{"formula": "bare Rh(111)", "case": "ordered monolayer of the amine C10H6F17N (R-NH2 → RNH2*, R = 1H,1H,2H,2H-perfluorodecyl), 2.3 molecules per nm², 1 per cell", "xc": "rev-vdW-DF2", "remark": "not checked against measurements", "reaction energy per molecule (from the uncoated surface and the gas, negative if favourable) [eV]": -1.90, "reaction energy per area (from the uncoated surface and the gas, negative if favourable) [eV/nm²]": -4.4, "work function of the uncoated surface [eV]": 5.46}
{"formula": "bare rutile GeO2(110)", "case": "ordered monolayer of the sulfonic acid C18H38O3S (R-SO3H → RSO3* + H*, R = octadecyl, H* on a surface anion), 2.8 molecules per nm², 1 per cell", "xc": "optB88-vdW on rev-vdW-DF2 geometries", "remark": "not checked against measurements; sensitive to the slab's thickness", "reaction energy per molecule (from the uncoated surface and the gas, negative if favourable) [eV]": -4.38}
{"formula": "bare (10-10)-oriented GaN surface", "case": "ordered monolayer of the thiol C6H5F9S (R-SH → RS* + H*, R = 1H,1H,2H,2H-perfluorohexyl, H* on a surface anion), 2.43 molecules per nm², 2 per cell", "xc": "optB88-vdW on rev-vdW-DF2 geometries", "remark": "not checked against measurements", "reaction energy per molecule (from the uncoated surface and the gas, negative if favourable) [eV]": -3.42}